Simulation summary

Compound & Case & Method & Remark & Result \\
\hline
α-cristobalite SiO$_2$(101) surface with 4.9 NH$_2$/nm² & band of the scissor of NH2 bonded to Si (3 modes per cell) at the reacting site before the step N-H* + Hf(NEtMe)4 → N-Hf(NEtMe)3* + HNEtMe, 1.6 nm² per periodic cell & DFT (PBEsol) & not checked against measurements; one of several forms of this termination; rough, from few k-points & infrared intensity per cell, sum of the two in-plane polarizations 20 km/mol \\
low-density a-InGaZnO$_4$ (ρ = 4.75 g/cm³) & Zn atom (bonded to 4 O at 1.91 to 2.11 Å), melt-quench model no. 2, without defects & LAK on r²SCAN geometries & such values missed their lab check; a learned potential made the glass & QCC C_Q for Zn-67 35.4 MHz \\